DFT results

compound & space group & functional & cell volume per atom [Å³/atom] \\
\hline
Ga$_2$SeTe$_2$ & Imm2, no. 44 & r²SCAN & 30.2 \\
BaAuSn & P6$_3$/mmc, no. 194 & GGA-PBEsol & 30.8 \\
BeS & P4$_2$/mnm, no. 136 & N12 & 14.4 \\
Ti$_2$NbAl$_5$ & I4/mmm, no. 139 & PET-OMAD-S (machine-learned potential) & 15.6 \\